Si on La's site next to Zr on La's site in hexagonal La2O3 (P-3m1) (charge +2, C1 but nearly Cs symmetry, local vibrational mode: the highest of 4 found about its light atoms, mainly a stretch of O-Si) was studied in RPBE at r2SCAN's lattice (remark: its lab check passed, but had no case like this), where its ν$_{harm}$ equals 857 1/cm. Within ωB97M-V/SMD//B3LYP-D4, the aqueous cleavage of the Si-Ge bond of SiH(OH)2-GeH3 (a cluster model of SiGe) by water (helped by NH3) (3 further explicit waters, etchant at 1 mol/L, associative path) (remark: this method missed its lab check) is found to have a Gibbs free energy of the reactant complex relative to the separated reactants at 25 °C of 15.8 kJ mol⁻¹, a Gibbs energy of activation for TS1 measured from the separated reactants (Si-O formation and H transfer, 25 °C) of 52.9 kJ mol⁻¹, a Gibbs free energy at 25 °C of adduct intermediate Int1 referenced to the infinitely separated reactants of 40.3 kJ mol⁻¹, a Gibbs free energy of the second intermediate (bond cleaved, new group on the central atom) relative to the separated reactants at 25 °C of -8.1 kJ mol⁻¹, a ΔG‡ for H transfer via TS3 measured from the separated reactants at 25 °C of 11.0 kJ mol⁻¹ and a relative free energy of the product complex (PC) at 25 °C, with the sum of the isolated reactants set to zero of -76.3 kJ mol⁻¹. the bimolecular gas-phase exchange MoH$_{3}$Cl + SiH$_{4}$ → MoH$_{4}$ + SiH$_{3}$Cl was studied in r2SCAN-D4//ωB97X-D3(BJ) (remark: not checked against measurements), where its enthalpy of reaction at 298 K equals 74.8 kJ mol⁻¹. Dy-doped rutile TiO$_{2}$ with 1 Dy replacing Ti and 1 interstitial H per 16 formula units (most stable of the configurations tested, unstressed P1 structure, axes as in ideal rutile with a ≤ b) was studied in PBEsol (remark: not checked against measurements; the rutile cell can't hold a distortion that may lower it; undoped rutile TiO2 comes out much too soft; includes local shifts around the defects), where its mean polar off-centring of titanium along the a axis equals 0.018 Å, its average polar shift of Ti in the b direction equals 0.022 Å and its mean Ti polar displacement along the c axis equals 0.042 Å. Within PBEsol at r2SCAN's lattice, the Li-Mn pair (Li$_\text{Ga}$–Mn$_\text{Ga}$) in wurtzite gallium nitride (Cs-symmetric defect, net charge -2) is found to have a mean separation of the defect's lithium atom from 3 neighbouring nitrogen atoms of 2.020 Å. The O-Si pair (O$_\text{P}$–Si$_\text{In}$) in ZB indium phosphide (charge 0, Cs symmetry, local vibrational mode: the 8th highest of 8, in a phonon gap) was studied in r2SCAN, where its angle of the mode eigenvector to a ⟨110⟩ axis at the defect's silicon atom equals 10 degrees. Within HSE06-D3(BJ)//r2SCAN+rVV10, the etch step (*Ge)SiH2(OH) + HCl(g) → *GeH + SiH2Cl(OH)(g) (HCl breaking the last Si-Ge back bond) on Ge(111), with one H on each top Ge atom (1.25 nm² cell) (remark: its k-points omit Γ, so the gap may be too wide) is found to have a theoretical E$_{g}$ of the thin slab before reaction, surface states included of 1.82 eV, a vacuum-aligned HOMO level of the starting slab of -5.03 eV, an E$_{LUMO}$ − E$_{vac}$ of the slab before reaction of -3.21 eV, a theoretical E$_{g}$ of the thin slab at the TS, surface states included of 1.82 eV, a theoretical gap between the highest occupied and lowest unoccupied levels of the thin slab, surface states included, after the step and loss of any gaseous product of 1.82 eV and a highest occupied energy level of the slab relative to vacuum after the reaction step and removal of any gaseous product of -4.88 eV. Within r2SCAN, O_i point defect near the interface of a-La$_{2}$O$_{3}$ on a-SiO$_{2}$ (4.4 Å into the amorphous La2O3 from interface 1, bonded to 2 La + 1 Si at charge +2, bonded to 2 La + 1 Si at charge -2, Fermi level at the VBM of amorphous La2O3, against O2 molecules) (remark: one site in one model; includes a wider rearrangement of the stack; the defect moves or rebonds away from this site; not checked against measurements) is found to have a formation energy, charge state -1 of 1.23 eV. Within HSE06, wurtzite GaN with Be on 4.17% of the cation sites and Zr on 4.17% of the cation sites (stress-free, one quasi-random Ga44Be2Zr2N48 cell) (remark: the same calculation in r2SCAN+rVV10 missed its lab check) is found to have an in-plane optical dielectric constant (perpendicular to c) of 5.18 and an electronic contribution-only relative permittivity ε$_{∞}$,33, 3 ∥ c of 5.33. A free-standing 2.9 nm thick (100) film of AuAl2 (Fm-3m) (19 atomic layers, both faces Al-terminated) was studied in r2SCAN (remark: this method missed its lab check on elements' work functions), where its WF equals 4.28 eV. A C atom (bonded to 1 C at 1.66 Å and 3 Si at 1.88 to 1.94 Å; bonded to the added C; 1.3 Å into the 4H-SiC from the interface) at C on Si's site (charge 0; 2.0 Å into the 4H-SiC from the interface) in a stack of SiO$_{2}$/4H-SiC(1$\bar{1}$00) interface was studied in PBEsol ΔSCF on HSE06 geometries (remark: atoms' shifts narrowly missed their lab check; one small model of the interface), where its C 1s core-level shift relative to the mean binding energy inside defect-free 4H-SiC equals 0.68 eV, its initial-state contribution to the C 1s core-level shift relative to the mean line position inside defect-free 4H-SiC equals 0.59 eV and its final-state contribution to the C 1s core-level shift relative to the mean line inside defect-free 4H-SiC equals 0.09 eV. An O atom (bonded to 2 In and 2 Zn; 3.95 Å from the defect) at an O vacancy (charge 0; the missing O was bonded to 1 In, 2 Ga and 1 Zn; nearest metals In at 1.6 Å, Ga at 1.7 Å, Ga at 2.3 Å, Zn at 2.8 Å and Ga at 3.4 Å) in amorphous In-Ga-Zn oxide (In:Ga:Zn = 2:3:1) was studied in HSE06 on r2SCAN geometries (remark: such values missed their lab check; a learned potential made the glass), where its electric quadrupole coupling constant C_Q of the O-17 nucleus equals 1.39 MHz.